| Compound | Symmetry | Method | Remark | Result |
|---|---|---|---|---|
| Ba4SrCa3Te8 | R-3m | PET-MAD-S 1.6 (machine-learned potential) | - | shear modulus (Hill average) 20.29 GPa; Young's modulus (Hill average) 51.08 GPa; elastic constant C11 60.17 GPa; elastic constant C12 19.81 GPa; elastic constant C13 25.33 GPa; elastic constant C33 55.89 GPa |
| InGaAsSb | P3m1 | r²SCAN | - | shear modulus (Hill average) 30.83 GPa; Young's modulus (Hill average) 78.01 GPa; elastic constant C11 102.2 GPa; elastic constant C12 37.65 GPa; elastic constant C13 24.91 GPa; elastic constant C33 119.1 GPa |
| Ta3V3SiGe2 | P-62m | SevenNet-l3i5 (machine-learned potential) | - | shear modulus (Hill average) 59.41 GPa; Young's modulus (Hill average) 159.9 GPa; elastic constant C11 241.7 GPa; elastic constant C12 133.5 GPa; elastic constant C13 148.7 GPa; elastic constant C33 211.7 GPa |
| Cr8N | P4_2/mnm, tetragonal | SevenNet-l3i5 (machine-learned potential) | - | shear modulus (Hill average) 61.38 GPa; Young's modulus (Hill average) 167.5 GPa; elastic constant C11 276.3 GPa; elastic constant C12 155.8 GPa; elastic constant C13 176.0 GPa; elastic constant C33 297.7 GPa |
| FeGe | Pm-3m | PBEsol | - | shear modulus (Hill average) 59.50 GPa; Young's modulus (Hill average) 163.2 GPa; elastic constant C11 373.9 GPa; elastic constant C12 131.2 GPa; elastic constant C44 35.29 GPa; Poisson's ratio (Hill average) 0.372 |
| MgPdO3 | R-3, rhombohedral | MACE-MPA-0 (machine-learned potential) | - | shear modulus (Hill average) 60.61 GPa; Young's modulus (Hill average) 159.7 GPa; elastic constant C11 240.9 GPa; elastic constant C12 112.3 GPa; elastic constant C13 104.3 GPa; elastic constant C33 197.5 GPa |
| Hf2Sn2S5Se3 | Pm | PET-MAD-S 1.6+D3(BJ) (machine-learned potential) | - | shear modulus (Hill average) 19.96 GPa; Young's modulus (Hill average) 50.20 GPa; Poisson's ratio (Hill average) 0.257 |
| Co2Pd3Pt5Cu6 | P1 | PET-OMat-S (machine-learned potential) | - | shear modulus (Hill average) 50.05 GPa; Young's modulus (Hill average) 137.2 GPa; highest zone-centre vibration of the computed cell 243.3 cm⁻¹; Poisson's ratio (Hill average) 0.371; longitudinal speed of sound in a polycrystal 4.217 km/s; transverse speed of sound in a polycrystal 1.912 km/s |
| Rh4CuNiAl6 | C2/m | PBEsol | - | shear modulus (Hill average) 70.90 GPa; Young's modulus (Hill average) 188.9 GPa; highest zone-centre vibration of the computed cell 367.4 cm⁻¹; energy of mixing from Rh2CuAl3 and Rh2NiAl3 in the Cmmm structure 1.855 meV/atom; Poisson's ratio (Hill average) 0.332; longitudinal speed of sound in a polycrystal 6.160 km/s |
| Li2PbGeCl6 | R3, rhombohedral | PET-OMAD-S (machine-learned potential) | - | shear modulus (Hill average) 7.57 GPa; Young's modulus (Hill average) 19.87 GPa; elastic constant C11 30.59 GPa; elastic constant C12 16.98 GPa; elastic constant C13 10.13 GPa; elastic constant C33 25.15 GPa |
| Pt2PdGe4 | R-3m, rhombohedral | PET-MAD-S 1.6 (machine-learned potential) | - | shear modulus (Hill average) 32.97 GPa; Young's modulus (Hill average) 90.66 GPa; elastic constant C11 153.0 GPa; elastic constant C12 111.8 GPa; elastic constant C13 84.93 GPa; elastic constant C33 223.8 GPa |
| Pt7Pd2 | P-31m, trigonal | EAM (force field) | - | shear modulus (Hill average) 64.05 GPa; Young's modulus (Hill average) 178.6 GPa; elastic constant C11 380.4 GPa; elastic constant C12 241.2 GPa; elastic constant C13 227.2 GPa; elastic constant C33 379.2 GPa |
| TiTa2NbC4 | P4/mmm, tetragonal | PBEsol | - | shear modulus (Hill average) 223.2 GPa; Young's modulus (Hill average) 543.6 GPa; elastic constant C11 602.7 GPa; elastic constant C12 225.0 GPa; elastic constant C13 129.9 GPa; elastic constant C33 711.5 GPa |
| K2AgSb | Cmcm, orthorhombic | SevenNet-l3i5 (machine-learned potential) | - | shear modulus (Hill average) 7.22 GPa; Young's modulus (Hill average) 18.84 GPa; Poisson's ratio (Hill average) 0.305; longitudinal speed of sound in a polycrystal 2.666 km/s; transverse speed of sound in a polycrystal 1.412 km/s; elastic Debye temperature 143.2 K |
| NiGaO3 | R-3, rhombohedral | r²SCAN | - | shear modulus (Hill average) 96.71 GPa; Young's modulus (Hill average) 253.1 GPa; largest spin moment on one atom 0.883 μB; Poisson's ratio (Hill average) 0.309; longitudinal speed of sound in a polycrystal 7.480 km/s; transverse speed of sound in a polycrystal 3.936 km/s |
| In5GaP6 | C2 | SevenNet-0 (machine-learned potential) | - | shear modulus (Hill average) 28.00 GPa; Young's modulus (Hill average) 72.33 GPa; Poisson's ratio (Hill average) 0.291; Vickers hardness (empirical estimate) 4.229 GPa; longitudinal speed of sound in a polycrystal 4.590 km/s; transverse speed of sound in a polycrystal 2.491 km/s |
| Rh4CoGa5 | P4/mmm, tetragonal | r²SCAN | doubtful | shear modulus (Hill average) 81.57 GPa; Young's modulus (Hill average) 215.1 GPa; elastic constant C11 305.3 GPa; elastic constant C12 143.8 GPa; elastic constant C13 152.5 GPa; elastic constant C33 267.8 GPa |
| Au8Ag3Al2 | Cmmm, orthorhombic | MACE-MPA-0 (machine-learned potential) | - | shear modulus (Hill average) 13.17 GPa; Young's modulus (Hill average) 37.19 GPa; Poisson's ratio (Hill average) 0.412; longitudinal speed of sound in a polycrystal 2.590 km/s; transverse speed of sound in a polycrystal 1.003 km/s; elastic Debye temperature 126.8 K |
| MgGaAlSe2STe | P1, triclinic | PBEsol | - | shear modulus (Hill average) 18.25 GPa; Young's modulus (Hill average) 46.78 GPa; highest zone-centre vibration of the computed cell 409.0 cm⁻¹; energy of mixing from MgGaAlSe3Te and MgGaAlS3Te in the P1 structure 1.489 meV/atom; Poisson's ratio (Hill average) 0.282; longitudinal speed of sound in a polycrystal 3.861 km/s |
| Mg2PdBi | P4/mmm, tetragonal | PET-OMat-S (machine-learned potential) | doubtful: it relaxed to a cell whose proportions differ from the given one's by over 8% | shear modulus (Hill average) 12.36 GPa; Young's modulus (Hill average) 34.20 GPa; elastic constant C11 101.9 GPa; elastic constant C12 29.02 GPa; elastic constant C13 31.92 GPa; elastic constant C33 61.93 GPa |
| LuScC3N6 | R3 | PET-OMAD-S (machine-learned potential) | - | shear modulus (Hill average) 32.39 GPa; Young's modulus (Hill average) 86.25 GPa; highest zone-centre vibration of the computed cell 2057 cm⁻¹; energy of mixing from Lu2C3N6 and Sc2C3N6 in the R32 structure 4.330 meV/atom; Poisson's ratio (Hill average) 0.332; longitudinal speed of sound in a polycrystal 5.949 km/s |
| CsAuO | I4/mmm, tetragonal | r²SCAN | - | shear modulus (Hill average) 10.33 GPa; Young's modulus (Hill average) 27.48 GPa; elastic constant C11 46.68 GPa; elastic constant C12 19.21 GPa; elastic constant C13 14.99 GPa; elastic constant C33 50.22 GPa |
| SrRhZnIn | R3m | PET-OMAD-S (machine-learned potential) | - | shear modulus (Hill average) 18.43 GPa; Young's modulus (Hill average) 49.35 GPa; elastic constant C11 92.43 GPa; elastic constant C12 54.48 GPa; elastic constant C13 31.63 GPa; elastic constant C33 60.11 GPa |
| ZrAuGa | F-43m, cubic | PBEsol | - | shear modulus (Hill average) 52.55 GPa; Young's modulus (Hill average) 139.0 GPa; elastic constant C11 180.7 GPa; elastic constant C12 105.4 GPa; elastic constant C44 65.71 GPa; Poisson's ratio (Hill average) 0.323 |